First-principles data

Zr4AsSe2S3 in C2/m, #12 by hybrid DFT (HSE06) (remark: doubtful: it includes the strain energy of another functional's geometry) → mixing energy relative to Zr4AsSe5 and Zr4AsS5 in the C2/m structure -6.253 meV/atom
Zr4AsSe3S2 in C2/m, #12 by DFT (LDA) (remark: doubtful: it includes the strain energy of another functional's geometry) → mixing energy relative to Zr4AsSe5 and Zr4AsS5 in the C2/m structure -3.809 meV/atom